We ran DFT-r2SCAN on the CTB on (111) in Ga1 Sb1 [F4̄3m] (a rotation twin) (remark: not checked against measurements) and found that its planar fault energy is 22.8 mJ/m² and its unrelaxed fault energy is 23.7 mJ/m².